Q: What does RPBE give for an AsGaIn≡As• centre near the interface of Al2O3 on As-terminated In0.5Ga0.5As(001) (1.4 Å into the In0.5Ga0.5As from interface 2, the lower As-terminated (001) face of In0.5Ga0.5As against Al2O3, total charge 0, reaction: among the atoms of As• + H2S, a step that forms As-S) (remark: one path at one site in one model; a more direct path may be much lower; a doubtful saddle; no saddle lies above both ends; not checked against measurements)?
A: The reverse barrier is 0.32 eV.

Task: estimate the HSE06-D3(BJ)//r2SCAN+rVV10 result for the ligand transfer O* + PF5 → O-PF4* + F*, which hands F to a top Si atom (originally bonded to 4 O) on amorphous SiO2 bearing 1.4 free OH groups per nm² (1.45 nm² cell) (remark: not checked against measurements; one patch of a glass that a learned potential made; other bonds change too; the site is in a strained three-membered ring; the surface is metastable, as it has a lower form).
Answer: reverse barrier 2.03 eV